We ran DFT-r2SCAN on AcAl3 (Cmcm) and found that its crystallographic density D_x is 5.28 g/cm³, its energy above the lowest-energy combination of other phases is -31 meV per atom, its crystal binding energy relative to isolated atoms is 4.01 eV per atom and its DOS(E_F) is 0.21 per eV per atom.
We ran r²SCANh on BiCu24As7SeS31 (Cm) and found that its crystallographic density D_x is 4.69 g/cm³.
We ran DFT-r2SCAN on W7N8 (Ama2) and found that its crystallographic density D_x is 14.67 g/cm³, its energy above the lowest-energy combination of other phases is 305 meV per atom, its crystal binding energy relative to isolated atoms is 6.48 eV per atom and its DOS(E_F) is 0.30 per eV per atom.
When W4CuSi7 (P4mm) is calculated with DFT-r2SCAN, the crystallographic density D_x is 10.23 g/cm³, the energy above the lowest-energy combination of other phases is 121 meV per atom, the crystal binding energy relative to isolated atoms is 5.86 eV per atom and the DOS(E_F) is 0.40 per eV per atom.
We ran DFT-r2SCAN on Y4InN5 (R-3m) and found that its crystallographic density D_x is 6.31 g/cm³ and its crystal binding energy relative to isolated atoms is 5.84 eV per atom.
When Ca6Ni16Ge7 (Fm-3m) is calculated with DFT-r2SCAN, the crystallographic density D_x is 6.68 g/cm³, the energy above the lowest-energy combination of other phases is 49 meV per atom, the crystal binding energy relative to isolated atoms is 4.29 eV per atom and the DOS(E_F) is 0.65 per eV per atom.
When CsSc3Zr4N8 (P3m1) is calculated with r²SCAN+rVV10, the crystallographic density D_x is 5.95 g/cm³, the crystal binding energy relative to isolated atoms is 6.65 eV per atom and the DOS(E_F) is 0.081 per eV per atom.
When Ir2Ga (Pmm2) (no spin) is calculated with DFT-r2SCAN, the crystallographic density D_x is 17.85 g/cm³, the crystal binding energy relative to isolated atoms is 5.95 eV per atom and the DOS(E_F) is 0.463 per eV per atom.